Compound	System	Theory	Remark	Result
clean (10-10)-oriented AlN surface	surface Al atom (bonded to 3 N, and to N of the adsorbate; 0.1 Å above the adsorbate-free surface's top heavy atom; Al-N 1.87 to 1.89 Å, Al-adsorbate N 1.87 Å; one of 2 alike) beside reacted Sn(NMe2)4 (split into C4H12N2Sn (on Al and N), C2H6N (on Al and N) and C2H6N (on Al)), coverage 0.59 per nm²	r2SCAN ΔSCF on r2SCAN+rVV10 geometries	its lab check passed, but had no case like this; other products may be lower	binding energy offset of the aluminum 2p3/2 photoemission peak from the substrate's own peak 0.21 eV; ΔBE_initial(Al 2p3/2) vs. substrate peak 0.11 eV; Al 2p3/2 final-state shift vs. the substrate line 0.10 eV
clean (1-102) face of Al<sub>2</sub>O<sub>3</sub> in the alpha phase	surface Al atom (bonded to 5 O, and to Br of the adsorbate; 0.1 Å below the adsorbate-free surface's top heavy atom) beside reacted HBr (split into Br (on Al) and H (on O)), coverage 0.82 per nm²	HSE06 ΔSCF on r2SCAN+rVV10 geometries	its lab check passed, but had no case like this; other products may be lower	binding energy offset of the aluminum 2p3/2 photoemission peak from the substrate's own peak 0.08 eV